Calculated properties

formula; symmetry; theory; result
CdZrBr6; P-31c; r2SCAN+rVV10; "electron occupation of the 4d subshell per cadmium atom 10; mean energy of the filled cadmium 4d states measured from the valence band edge -7.03 eV; electron occupation of the 4d subshell per zirconium atom 2.5; electron occupation of the 4p subshell per bromine atom 5.4; mean energy of the filled bromine 4p states measured from the valence band edge -1.42 eV"
monoclinic Co3GeSb5; No. 10; DFT (r2SCAN); "electron occupation of the 3d subshell per cobalt atom 8.0; barycentre of the filled part of the Co 3d band referenced to the Fermi energy -2.08 eV; electron occupation of the 4s subshell per germanium atom 1.6; barycentre of the filled part of the Ge 4s band referenced to the Fermi energy -8.12 eV; electron occupation of the 4p subshell per germanium atom 2.7; barycentre of the filled part of the Ge 4p band referenced to the Fermi energy -2.89 eV"
tetragonal As5La4Y; No. 87; r2SCAN+rVV10; "electron occupation of the 5d subshell per lanthanum atom 1.9; electron occupation of the 4f subshell per lanthanum atom 0.2; barycentre of the filled part of the La 4f band referenced to the Fermi energy -1.22 eV; electron occupation of the 4d subshell per yttrium atom 1.8; electron occupation of the 4s subshell per arsenic atom 1.6; barycentre of the filled part of the As 4s band referenced to the Fermi energy -9.66 eV"
monoclinic Cd3Cl2O6Te2; No. 12; r2SCAN+rVV10; "electron occupation of the 3p subshell per chlorine atom 5.7; mean energy of the filled chlorine 3p states measured from the valence band edge -1.81 eV; electron occupation of the 2p subshell per oxygen atom 5.1; mean energy of the filled oxygen 2p states measured from the valence band edge -2.57 eV"
Ca2Pb3(AsO4)3Cl; P63/m; DFT (r2SCAN); "electron occupation of the 6s subshell per lead atom 1.9; mean energy of the filled lead 6s states measured from the valence band edge -5.00 eV; electron occupation of the 6p subshell per lead atom 0.9; mean energy of the filled lead 6p states measured from the valence band edge -3.04 eV; electron occupation of the 4s subshell per arsenic atom 0.5; mean energy of the filled arsenic 4s states measured from the valence band edge -8.47 eV"
triclinic C18H9BBrF2N3; No. 2; r2SCAN+rVV10; "electron occupation of the 2p subshell per nitrogen atom 3.3; mean energy of the filled nitrogen 2p states measured from the valence band edge -5.06 eV; electron occupation of the 4p subshell per bromine atom 5.0; mean energy of the filled bromine 4p states measured from the valence band edge -3.05 eV; electron occupation of the 2p subshell per fluorine atom 5.5; mean energy of the filled fluorine 2p states measured from the valence band edge -5.36 eV"
monoclinic K3S6U2Y; No. 12; r2SCAN+rVV10; "electron occupation of the 3p subshell per potassium atom 6.0; barycentre of the filled part of the K 3p band referenced to the Fermi energy -15.17 eV; electron occupation of the 4d subshell per yttrium atom 1.7; electron occupation of the 6d subshell per uranium atom 2.0; electron occupation of the 5f subshell per uranium atom 3.1; barycentre of the filled part of the U 5f band referenced to the Fermi energy -0.52 eV"
Ta2MoGa; P4/mmm; DFT (r2SCAN); "electron occupation of the 4p subshell per gallium atom 2.4; barycentre of the filled part of the Ga 4p band referenced to the Fermi energy -3.39 eV"
orthorhombic Ge5STe4; No. 44; r2SCAN+rVV10; "electron occupation of the 4s subshell per germanium atom 1.9; mean energy of the filled germanium 4s states measured from the valence band edge -7.65 eV; electron occupation of the 4p subshell per germanium atom 2.2; electron occupation of the 5s subshell per tellurium atom 1.8; mean energy of the filled tellurium 5s states measured from the valence band edge -11.74 eV; electron occupation of the 5p subshell per tellurium atom 4.1"
LaPd2Si2; I4/mmm; DFT (r2SCAN); "electron occupation of the 5d subshell per lanthanum atom 2.2; barycentre of the filled part of the La 5d band referenced to the Fermi energy -2.56 eV; electron occupation of the 4f subshell per lanthanum atom 0.2; barycentre of the filled part of the La 4f band referenced to the Fermi energy -2.29 eV; electron occupation of the 4d subshell per palladium atom 9.2; barycentre of the filled part of the Pd 4d band referenced to the Fermi energy -3.63 eV"
YNb2Ga4; I4/mmm; DFT (r2SCAN); "electron occupation of the 4p subshell per gallium atom 2.2; barycentre of the filled part of the Ga 4p band referenced to the Fermi energy -2.98 eV"
hexagonal Ir3WY2; No. 194; DFT (r2SCAN); "electron occupation of the 4d subshell per yttrium atom 2.2; barycentre of the filled part of the Y 4d band referenced to the Fermi energy -2.78 eV; electron occupation of the 5d subshell per tungsten atom 4.9; barycentre of the filled part of the W 5d band referenced to the Fermi energy -3.07 eV; electron occupation of the 5d subshell per iridium atom 7.9; barycentre of the filled part of the Ir 5d band referenced to the Fermi energy -3.28 eV"